compound & space group & functional & result \\
\hline
ordered Cs$_{0.5}$Rb$_{0.5}$SnSb & P3m1 & r2SCAN+rVV10 & electron effective mass in the ab plane 0.11 mₑ; electron mass parallel to the c-axis 0.16 mₑ \\
FFeMoO$_{4}$ & C2/c & r2SCAN+U & electron effective mass along [101] 3.8 mₑ; electron effective mass along b 4.2 mₑ \\
RhRaNaF$_6$ & P312 & r2SCAN meta-GGA & electron effective mass in the ab plane 11 mₑ; electron mass parallel to the c-axis 8.2 mₑ \\
C16H22CdN4O8 & P-1 & r2SCAN+rVV10 & electron effective mass along b 0.54 mₑ; effective electron mass at 14° to the a direction 8.1 mₑ; conduction-band effective mass at 6° from the normal to the (001) plane 33 mₑ \\
AlBiSeCl$_4$ & I$\bar{4}$ & r2SCAN+rVV10 & electron effective mass in the ab plane 1.9 mₑ; electron mass parallel to the c-axis 6.0 mₑ \\
CuK$_2$As & Cmcm & r2SCAN+rVV10 & electron mass parallel to the c-axis 0.21 mₑ; electron m* (∥ a) 0.76 mₑ; electron effective mass along b 0.86 mₑ \\
KCu2VS4 & Ama2 & r2SCAN meta-GGA & electron mass parallel to the c-axis 2.6 mₑ; electron effective mass along b 5.3 mₑ; electron m* (∥ a) 12 mₑ \\
CoNi$_5$Br$_{12}$ & C2/m & r2SCAN+U+rVV10 & electron m* (∥ a) 3.3 mₑ; electron effective mass along b 3.3 mₑ \\
C$_2$H$_4$N$_5$NaO$_6$ & C2/c & r2SCAN+rVV10 & effective mass of conduction electrons along a direction inclined 5° to the reciprocal lattice vector a* 3.4 mₑ; electron effective mass in a direction tilted 5 degrees from the c axis 22 mₑ; electron effective mass along b 42 mₑ \\
ClI$_{2}$Ir & C2/m & r2SCAN+rVV10 & electron effective mass m$_e$* at 4° to [101] 0.70 mₑ; electron effective mass along b 0.96 mₑ; electron effective mass m$_e$* at 4° to [10$\bar{1}$] 3.5 mₑ \\
V$_2$EuCa$_2$O$_8$ & R$\bar{3}$m & r2SCAN meta-GGA & electron effective mass in the ab plane 1.9 mₑ; electron mass parallel to the c-axis 2.6 mₑ \\
ZnV3O8 & Iba2 & r2SCAN+U & electron effective mass along b 4.8 mₑ; electron mass parallel to the c-axis 5.4 mₑ; electron m* (∥ a) 9.0 mₑ \\
NiBiO$_3$ & R3 & r2SCAN+U & electron effective mass in the ab plane 1.6 mₑ; electron mass parallel to the c-axis 3.6 mₑ \\
SrBaLi$_2$AsP & P3m1 & r2SCAN meta-GGA & electron effective mass in the ab plane 0.40 mₑ; electron mass parallel to the c-axis 2.6 mₑ \\
CrVCl4 & C2/c & r2SCAN+U & electron effective mass along b 1.9 mₑ; electron m* (∥ a) 2.0 mₑ; effective electron mass along c* 18 mₑ \\
Bi$_2$SeSI$_2$ & Pm & r2SCAN+rVV10 & electron effective mass along b 0.20 mₑ; electron effective mass in a direction tilted 10 degrees from the c axis 0.25 mₑ; effective mass of conduction electrons along a direction inclined 10° to the reciprocal lattice vector a* 1.3 mₑ \\
Ge(SH)2S & Imm2 & r2SCAN+rVV10 & electron m* (∥ a) 0.18 mₑ; electron mass parallel to the c-axis 1.0 mₑ; electron effective mass along b 1.5 mₑ \\
Ce$_2$Li$_2$O$_2$TeSe & P4mm & r2SCAN meta-GGA & electron effective mass in the ab plane 2.2 mₑ \\
2H-TaLiSe$_2$ & P6$_3$/mmc & r2SCAN meta-GGA & electron effective mass in the ab plane 0.61 mₑ; electron mass parallel to the c-axis 0.39 mₑ \\
Be$_3$K$_4$O$_5$ & C2/c & r2SCAN meta-GGA & effective electron mass at 3° to the a direction 0.49 mₑ; conduction-band effective mass at 3° from the normal to the (001) plane 0.51 mₑ; electron effective mass along b 0.58 mₑ \\
Rb2La2PaSe6 & C2/m & r2SCAN+rVV10 & electron effective mass along b 2.7 mₑ; effective electron mass at 3° to the a direction 3.0 mₑ; conduction-band effective mass at 3° from the normal to the (001) plane 15 mₑ \\
Zn(HSeO$_3$)$_2$·2H$_2$O & P2$_1$/c & r2SCAN+rVV10 & electron mass parallel to the c-axis 1.1 mₑ; electron effective mass along b 4.2 mₑ; electron effective mass perpendicular to the bc plane 4.4 mₑ \\
AgGaCl4 & P-42c & r2SCAN+rVV10 & electron effective mass in the ab plane 0.48 mₑ; electron mass parallel to the c-axis 0.46 mₑ \\
VCaF$_4$ & I4$_1$md & r2SCAN+U & electron effective mass in the ab plane 0.59 mₑ; electron mass parallel to the c-axis 0.60 mₑ \\